Cu2HgSiTe3S [Cm], F on S's site; DFT-HSE06; transition level above valence band (+1/0) 0.78 eV; transition level below conduction band (+1/0) 0.01 eV
MoO3 [Pna21], (110) face, outermost layer half a layer of O, subsurface half a layer of O and Mo2O3, from the bulk band edges; DFT-r2SCAN; ionization energy 8.08 eV; vs experimental value: MoO3 (Pnma): ionisation energy 9.5 eV
La3Si2 [P4/mbm], vacancy-mediated lanthanum self-diffusion, path: the easiest; r²SCAN on a learned potential's paths; migration barrier 1.00 eV
RbYO2 [R-3m], (0001) face, outermost layer half a layer of Rb, subsurface O, from the bulk band edges; DFT-r2SCAN (remark: The ionisation energy lies outside the usual range, so it may be wrong); electron affinity -2.57 eV
anatase TiO2, titanium-site niobium paired with the titanium vacancy; DFT-HSE06 (remark: the host may rearrange around Nb_Ti–v_Ti(+2); the host may rearrange around Nb_Ti–v_Ti(+1)); transition level above valence band (+2/+1) 0.87 eV; transition level below conduction band (+2/+1) 2.77 eV
Sc5Si3 [P63/mcm], neutral scandium vacancy, Wyckoff position 4d (1/3, 2/3, 0), Sc-rich conditions; DFT-r2SCAN; formation energy 2.70 eV
Rb4Th2(P2Se6)3 [P-1], selenium vacancy, 2i position, fractional coordinates 0.27, 0.03, 0.98; r²SCAN+rVV10 with HSE06 band edges (remark: further charges may be stable; From another starting structure this defect rearranged the whole cell, so a lower form exists, its energies are upper limits, and its levels may be wrong); transition level above valence band (+1/0) 0.23 eV; transition level below conduction band (+1/0) 2.10 eV
Hf3Co2Si3 [Cmcm], neutral cobalt vacancy, at the Co-rich extreme; DFT-r2SCAN; unrelaxed formation energy 1.92 eV; change of net moment -1.2 μB
C6H7BrO3 [P212121], oxygen-site fluorine, Wyckoff 4a, (x, y, z) = (0.18, 0.53, 0.74), μi fixed by the compound's decomposition products; r²SCAN+rVV10 with HSE06 band edges (remark: Its formation energy is below zero at every Fermi level, so either the crystal takes up this defect in bulk, or a competing phase that would limit it isn't listed); formation energy with Fermi level at valence band top (charge +1) -2.76 eV; formation energy with Fermi level at valence band top (charge 0) -0.32 eV; formation energy with Fermi level at valence band top (charge -1) 3.46 eV
BiIrS [P213], (210) surface, ending in Ir over Bi2S2; DFT-r2SCAN; filled surface states above valence top 0.11 eV; empty surface states below conduction bottom 0.27 eV; tensile surface stress averaged over directions 0.5 N/m
Ce3BeCrS7 [P63], (10-10) face, outermost layer S, subsurface 2 Cr; DFT-r2SCAN; work function 5.15 eV
Ca2Mg(PO4)2·2H2O [P-1], magnesium vacancy; r²SCAN with HSE06 band edges (remark: further charges may be stable); zero phonon line (electron capture at charge -1) 5.11 eV; relaxation energy (electron capture at charge -1) 2.11 eV; mean phonon energy (electron capture at charge -1) 101 meV; lower bound on the Huang Rhys factor (electron capture at charge -1) 20.9; classical barrier to nonradiative capture (electron capture at charge -1) 1.06 eV; emission peak if radiative (electron capture at charge -1) 3.00 eV
Sn3PoS8 [R-3m]; DFT-HSE06; calculated layer band gap 1.87 eV
ordered MgSe0.75S0.25 [Pmn21], (110) face, outermost layer MgSe, subsurface MgSe and MgSe; r²SCAN+rVV10; outer atoms move out from slab middle (Mg) -0.43 Å; outer atoms move out from slab middle (Se) 0.12 Å
HgCdTeSe [R3m], hydrogen at an interstitial site, growth conditions most conducive to defect formation; r²SCAN+rVV10 with HSE06 band edges; formation energy with Fermi level at valence band top (charge +1) 1.01 eV; formation energy with Fermi level at valence band top (charge 0) 1.41 eV
In2V2O7 [Cm]; r²SCAN+U; nearest neighbours (V–O) 1.74 Å; nearest neighbours (In–O) 2.11 Å
TbZrSb [I4/mmm], (001) face, outermost layer Tb, subsurface Sb; r²SCAN+rVV10; outer atoms move out from slab middle (Tb) -0.18 Å
hexagonal ZnTe [P63mc], zinc-site lithium, growth conditions most conducive to defect formation; r²SCAN+rVV10 with HSE06 band edges; formation energy with Fermi level at valence band top (charge 0) 0.83 eV; formation energy with Fermi level at valence band top (charge -1) 0.92 eV
K2SrNb6Cl18 [R-3], (10-11) surface, ending in Cl over Sr, from the bulk band edges; DFT-HSE06; ionization energy 5.37 eV
Li2CdSnS4 [Pmn21], Sn on Li's site; r²SCAN with HSE06 band edges; emission width at 300 K (electron capture at charge +2) 0.46 eV
arsenopyrite-type RuSbTe [P21/c], (010) face, outermost layer SbTe, subsurface 2 Ru, from the bulk band edges; DFT-r2SCAN; electron affinity 4.22 eV
tetragonal SiS2, silicon-site aluminum; r²SCAN with HSE06 band edges (remark: further charges may be stable); transition level above valence band (0/-1) 0.94 eV; transition level below conduction band (0/-1) 3.26 eV
Sr5V3O12F [P63/m], La on Sr's site, site 4f at 1/3 2/3 0.0; r²SCAN with HSE06 band edges (remark: further charges may be stable); unpaired electrons (charge +1) 0.00; unpaired electrons (charge 0) 1
La2MgNiO6 [R-3], magnesium-site lithium; r²SCAN with HSE06 band edges; unpaired electrons (charge +1) 0.00; unpaired electrons (charge 0) 1; unpaired electrons (charge -1) 0.00
skutterudite Rh2Ge3Se3, (11-20) face, outermost layer Se, subsurface Ge; DFT-r2SCAN; work function 4.83 eV
wurtzite AlN, aluminum-site boron paired with the nitrogen vacancy; DFT-HSE06 (remark: B_Al–v_N(-3) can rearrange into a lower defect; B_Al–v_N can rearrange into a lower defect); binding energy (positive if they attract) (Fermi level at the conduction band's bottom) 0.69 eV
C40 TaSi2, As in dilute solid solution; DFT-r2SCAN (remark: it replaces Si); heat of solution at saturation 0.88 eV; change of volume 2.3 Å³ per solute atom
ordered Hf0.25Ti0.75N [Cmmm], (110) face, outermost layer half a layer of Ti, subsurface 2 N; DFT-r2SCAN; outer atoms move out from slab middle (Ti) -0.29 Å
α-quartz SiO2 [P3221], F on O's site next to Sn on Si's site; DFT-HSE06; net spin moment (charge +1) 0 μB; net spin moment (charge 0) 1 μB
Zr2Ga [I4/mcm], neutral zirconium vacancy, at the Zr-rich extreme; DFT-r2SCAN (remark: ends as Ga on Zr's site beside a vacancy of Ga); formation energy 3.03 eV
antiperovskite Mn3SnN [Pm-3m], (111) face, outermost layer N, subsurface Mn3Sn and, on the other side, outermost layer Mn3Sn, subsurface N; DFT-r2SCAN; mean surface energy 1.13 J/m²; mean tensile surface stress averaged over directions 1.0 N/m
Cu2ZnSiSe2S2 [C2], (110) face, outermost layer half a layer of Se, subsurface Zn, from the bulk band edges; DFT-HSE06; ionization energy 5.80 eV